DFT results

1. amorphous In2O3 (a-In2O3), In atom (neighbours O at 2.06, 2.08, 2.11 and 2.16 Å; nearest metal In at 3.32 Å; 4.98 Å from the defect) at an O vacancy (charge +1; the missing O was bonded to 4 In; nearest metals In at 2.0 Å, In at 2.2 Å, In at 2.3 Å, In at 2.7 Å and In at 3.4 Å): r2SCAN (remark: a learned potential made the glass; it may ionize in a larger cell; this form is never the stable one in HSE06) s-projected atomic spin population (PAW sphere) 0.005 electrons, p-orbital spin population in the atom's PAW sphere 0.002 electrons, d-orbital spin population in the atom's PAW sphere 0.000 electrons